Computed values

| compound | space group | system | theory | result |
|---|---|---|---|---|
| SiC | P63mc, no. 186 | substitutional P on the Si site at the Si-core 90° Shockley partial in the basal plane, 4H polytype, Burgers vector 1/3⟨1-100⟩, line along ⟨11-20⟩, glide plane (0001), core structure: glide set, with the double-period reconstruction, one defect per 12.3 Å of line | r2SCAN | shortest interatomic distance to P at the core in charge state +1 1.8 Å; Löwdin atomic charge of P at the dislocation core (defect charge state +1) 0.92 e; core-centre distance of the minimum-energy site, charge +1 2.6 Å; ΔV/V (Voronoi) of its most favorable site in the clean core (q = +1) 12.3 % |
| Ru | P63/mmc, no. 194 | P substituting for Ru at an ⟨a⟩-type edge dislocation on the prismatic plane, Burgers vector 1/3⟨11-20⟩, line along [0001], glide plane (1-100), one defect per 8.5 Å of line | PBEsol | nearest-neighbor distance of P at the dislocation core 2.3 Å; Löwdin Q(P), core site -0.05 e; separation between the most favourable binding site and the centre of the dislocation core 0.8 Å; excess Voronoi volume of the lowest-energy site, evaluated in the undecorated dislocation core 3.6 % |